First-principles data

BaAgBiS3 (P21/m) / DFT-PBEsol / ΔHf -0.94 eV/atom
CrFeSi (F-43m), (110) surface, 16.8 Å film / hybrid DFT (HSE06) (remark: doubtful: it includes the strain energy of another functional's geometry) / surface energy γ 3.12 J/m^2
CoSb2O6 (P-31m), neutral cobalt-on-antimony antisite, supercell size: 27 atoms / DFT (LDA) (remark: not the ground state) / M_tot per cell 11 μ_B / largest atomic spin magnetic moment 2.679 μ_B
GaSe, tellurium substitutional on selenium (site 1 of 3) in a sheet, site fraction 1/18 / HSEsol / EA 3.40 eV
Pt5TlP (P4/mmm) / DFT (r2SCAN) / DOS within ~0.4 eV of EF 0.235 states/eV per atom
WMo8Pt3 (P2/m) / DFT-PBEsol / DOS within ~0.4 eV of EF 0.834 states/eV per atom
Nb2SC MAX phase, neutral vacant carbon site, 32 atoms per supercell, pure elements as reference / DFT-PBEsol / ΔEf 1.11 eV
ZnTiSiO5 (Cc), aluminum substitutional on zinc, site fraction 1/4 / DFT-PBEsol / substitution energy -2.09 eV
NbVMo2 (Fm-3m), neutral vacant niobium site, supercell size: 32 atoms / MS1 / DOS within ~0.4 eV of EF 0.785 states/eV per atom
TiMo3Si2C6 (P3m1), Zr substituting for Ti, 1 in 4 / DFT-PBEsol / substitution energy 0.47 eV
Ni3AgSn2Bi (Cm), (010) surface, 8.3 Å film / DFT-PBEsol / calculated band-gap energy 0.00 eV
MnCoGe (P63/mmc), bismuth substitutional on cobalt, site fraction 1/12 / DFT-PBEsol / substitution energy 4.15 eV